Computed values

Q: What does r2SCAN+SOC give for a sheet of PtMoSe3Te?
A: The computed smallest direct gap is 0.364 eV.

Task: estimate the DFT-PBEsol result for tetragonal La4Ni3O10 in I4/mmm (+1% uniaxial strain along [001]) (remark: doubtful).
Answer: net magnetic moment 0.0 μB/atom

Q: What does SevenNet-l3i5 (machine-learned potential) give for LuY in P-6m2?
A: The volume is 31 Å³/atom.

Task: estimate the DFT-r2SCAN result for rhombohedral Pd4Se3S5 in R3.
Answer: formation energy -0.3 eV/atom

Task: estimate the DFT-r2SCAN result for cubic LaPb3 in Pm-3m.
Answer: shear modulus (Hill average) 20.98 GPa, Young's modulus (Hill average) 55.50 GPa, elastic constant C11 70.64 GPa, elastic constant C12 42.80 GPa, elastic constant C44 27.63 GPa and Poisson's ratio (Hill average) 0.322

Task: estimate the GFN1-xTB (tight binding) result for zinc blende SnSi (-4.5% biaxial strain in the (111) plane, other dimensions held) (remark: without LO-TO splitting).
Answer: highest zone-center phonon frequency 411 cm-1

Q: What does PET-OMAD-S (machine-learned potential) give for rhombohedral HfTiGe2 in R-3m?
A: The formation energy is -0.6 eV/atom.

Q: What does DFT-PBE give for rhombohedral Sr2N in R-3m (+1% uniaxial strain along [0001], other dimensions held)?
A: The density of states within about 0.2 eV of the Fermi level is 0.320 states/eV per atom, the mean Fermi velocity is 4.672 10⁵ m/s, the energy relative to the unstrained cell is 0.392 meV/atom and the uniaxial stress, positive in tension is 0.413 GPa.

Q: What does MACE-MPA-0 (machine-learned potential) give for rhombohedral Li4Rh2ZnPb in R3m?
A: The bulk modulus is 66 GPa.

Q: What does DFT-PBE give for Ta2O5 in C2/m (-1.5% biaxial strain in the (001) plane) (remark: doubtful)?
A: The hole mass (harmonic mean over directions) is 1.067 m_e.

Task: estimate the PET-MAD-S 1.6 (machine-learned potential) result for SnGa2Te4 in I-4m2 (at 4 GPa).
Answer: volume 27 Å³/atom

Q: What does vdW-DF-cx give for monoclinic GeO2 in Cc?
A: The mean electron effective mass is 0.49 m_e.

Q: What does DFT (LDA) give for trigonal AlYIn2O6 in P3m1 (at 9 GPa)?
A: The computed smallest direct gap is 2.066 eV.

Task: estimate the PET-OMat-S (machine-learned potential) result for tetragonal CsRbCa2Cl6 in P4/mmm.
Answer: shear modulus (Hill average) 12.83 GPa, Young's modulus (Hill average) 32.66 GPa, elastic constant C11 51.82 GPa, elastic constant C12 10.11 GPa, elastic constant C13 9.88 GPa and elastic constant C33 51.97 GPa

Q: What does DFT-PBEsol give for hexagonal AuBeSb in P6_3mc?
A: The elastic constant C33 is 91.41 GPa, the elastic constant C44 is 18.34 GPa, the Poisson's ratio (Hill average) is 0.347, the longitudinal speed of sound in a polycrystal is 3.353 km/s, the transverse speed of sound in a polycrystal is 1.623 km/s and the elastic Debye temperature is 201.4 K.

Task: estimate the DFT-r2SCAN result for orthorhombic In3Ga2AlSb6 in C222.
Answer: formation energy -0.2 eV/atom

Task: estimate the DFT (LDA) result for orthorhombic SbB2P3 in Cmcm.
Answer: volume 19 Å³/atom

Task: estimate the PBE0@PBE result for orthorhombic SiGe in Pmm2.
Answer: computed smallest direct gap 1.665 eV

Q: What does SevenNet-0 (machine-learned potential) give for SnGe3SeTe3 in Cm (+1% biaxial strain in the (001) plane)?
A: The volume is 29 Å³/atom.

Task: estimate the DFT-r2SCAN result for trigonal GaAl5P3As3 in P3m1 (+2% biaxial strain in the (0001) plane, other dimensions held).
Answer: computed band gap 1.7 eV

Q: What does DFT-r2SCAN give for rock salt VC?
A: The density of states at the Fermi level is 0.540 states/eV per atom and the mean Fermi velocity is 4.866 10⁵ m/s.

Q: What does DFT-PBE give for trigonal W2NbCN2 in P3m1?
A: The resistivity times mean free path, ρλ (along c) is 16.09 10⁻¹⁶ Ω m².

Task: estimate the DFT-r2SCAN result for GeSiC2 in P-6m2 (remark: doubtful: it includes the strain energy of another functional's geometry).
Answer: formation energy 0.5 eV/atom

Task: estimate the SevenNet-0 (machine-learned potential) result for cubic K2YAuCl6 in Fm-3m.
Answer: volume 31 Å³/atom